According to LAK ΔSCF on r2SCAN geometries, an O atom (neighbours Ga at 1.85 Å (which has 4 O), Ga at 1.89 Å (4 O), Zn at 1.93 Å (4 O); 3.27 Å from the defect) at an O vacancy (charge +2; the missing O was bonded to 2 In and 1 Zn; nearest metals In at 2.2 Å, Ga at 2.4 Å, Zn at 2.7 Å, Ga at 3.0 Å and In at 3.0 Å) in amorphous InGaZnO4 (a-InGaZnO4) (remark: not checked against measurements; a learned potential made the glass; without the cell's charged background, about 0.2 eV higher per unit of positive charge) has a core-level O 1s binding-energy shift (relative to its element's mean in the defect-free film) of 0.13 eV.